{"compound": "α-cristobalite SiO2(101) with 4.9 Si-H per nm²", "system": "(dimethylamino)trimethylsilane adsorbed, 1.63 nm² cell", "method": "r2SCAN+rVV10", "shortest distance from the molecule's H to the surface's Si [Å]": 3.12, "net Bader charge of the adsorbed molecule [e]": 0.00}
{"compound": "clean (100) surface of Si0.5Ge0.5 with p(2×2) ordering of buckled dimers", "system": "methylsilane adsorbed, 1.22 nm² cell", "method": "r2SCAN+rVV10", "remark": "one random arrangement of the alloy", "shortest distance from the molecule's H to the surface's Si [Å]": 1.76, "elongation of the molecule's most stretched Si-H bond on adsorption [%]": 5}
{"compound": "amorphous Si3N4 film surface with NH2 and NH site densities of 4.3 and 4.3 nm⁻², respectively", "system": "tricarbonyl(1,3-cyclohexadiene)ruthenium adsorbed, 1.16 nm² cell", "method": "r2SCAN+rVV10", "remark": "one patch of a glass that a learned potential made; the slab has a lower form", "shortest distance from the molecule's H to the surface's Si [Å]": 2.97, "net Bader charge of the adsorbed molecule [e]": -0.03}
{"compound": "Si(110), with one H on each top Si atom", "system": "butanethiol adsorbed, 1.25 nm² cell", "method": "r2SCAN+rVV10", "shortest distance from the molecule's H to the surface's Si [Å]": 3.02}